Calculated properties

According to r2SCAN, Cd7HgTe8 (space group #156) has a formation energy of -0.5 eV per atom.

At the WC level, CaAuHg3 (space group #107) shows a formation energy of -0.4 eV per atom.

At the HSE06+D3(BJ) level, AlBiSe (space group #11) shows a formation energy of -0.5 eV per atom.

At the MACE-MPA-0 (machine-learned potential) level, CaPtGa6 (space group #123) shows a formation energy of -0.5 eV per atom.

According to BEEF-vdW, CaCdGa3 (space group I-4m2) has a formation energy of -0.3 eV per atom.

At the LDA+SOC level, Ba2GeSiN4 (space group #82) (remark: doubtful: it includes the strain energy of another functional's geometry) shows a formation energy of -1.1 eV per atom.

According to r2SCAN, RbAlC2O6 (space group R-3) has a formation energy of -2.1 eV per atom.

At the PBEsol level, Au2ZnSnSeTe3 (space group #8) shows a formation energy of -0.1 eV per atom.

At the HSE06 level, BaCdCu (space group #187) shows a formation energy of -0.1 eV per atom.

According to PET-OMAD-S (machine-learned potential), HgZnSeS (space group Cc) has a formation energy of -0.5 eV per atom.

According to optB88-vdW, K2TlGaSe6 (space group #8) (remark: doubtful: it includes the strain energy of another functional's geometry) has a formation energy of -0.5 eV per atom.

According to LDA, SnSe2 (space group P63/mmc) has a formation energy of -0.2 eV per atom. Experiment gives SnSe2 (P-3m1) a formation enthalpy of -124.7 kJ/mol (298 K).

At the optB88-vdW level, TiWAl (space group I4mm) shows a formation energy of -0.1 eV per atom.

According to r2SCAN+D3(BJ), Na2AgAsS4 (space group #82) has a formation energy of -0.7 eV per atom.

At the LDA level, lithium phosphate (Li3PO4) (space group #121) shows a formation energy of -2.7 eV per atom. As measured, Li3PO4 (phase not stated) has a formation enthalpy of -2095.8 kJ/mol, or -2.7152 eV/atom (298.15 K).

At the LDA level, AsP3Te6 (space group #8) (remark: doubtful: it includes the strain energy of another functional's geometry) shows a formation energy of 0.1 eV per atom.

According to LDA, Mg2Pb3S4Se (space group #160) has a formation energy of -0.7 eV per atom.

At the PBEsol level, Ru3As7P5 (space group #1) shows a formation energy of -0.3 eV per atom.

At the PBEsol level, Al3NiPt4 (space group I4/mmm) shows a formation energy of -0.8 eV per atom.

At the vdW-DF3-opt1 level, CuGa3Sb2Se2 (space group #115) shows a formation energy of -0.2 eV per atom.

At the BLYP+D3 level, La3HF2Cl6 (space group Cm) shows a formation energy of -2.9 eV per atom.

At the LAK level, MgCdSe2 (space group Pmc21) (remark: doubtful: it includes the strain energy of another functional's geometry) shows a formation energy of -1.1 eV per atom.

According to PBEsol, ZrPtGe (space group #187) has a formation energy of -1.0 eV per atom.

According to HSE06, ZrTi5C6 (space group P4/mmm) (remark: doubtful: it includes the strain energy of another functional's geometry) has a formation energy of -1.0 eV per atom.